Ba2TiSnO6 [P4mm] / PBE0 (remark: doubtful: it includes the strain energy of another functional's geometry) / mixing energy relative to BaTiO₃ and BaSnO₃ in the R3m structure -4.827 meV/atom